Calculated properties

- Fe1 Ni4 Pt4 [I4/mmm, no. 139]: PBEsol+DMFT largest lasting moment of a d shell in the paramagnet 2.745 μB, largest instantaneous moment of a d shell 2.928 μB